DFT-LDA gives PtCu5 [C2/m] (+1% uniaxial strain along [001], other dimensions held) a DOS within ~0.2 eV of EF of 0.322 states/eV per atom.